First-principles data

With r2SCAN+U, we obtain for ZnCo3Fe8O16 [P1, #1] a lowest optical phonon frequency at Γ of 121 cm^-1.

Calculations on Ga3SiCN3 [Pm, #6] with r2SCAN+rVV10 yield a lowest optical phonon frequency at Γ of 147 cm^-1, a highest phonon frequency at Γ with the non-analytical term correction of 901 cm^-1 and an average frequency ω_avg of the polar lattice vibrations of 547 cm^-1.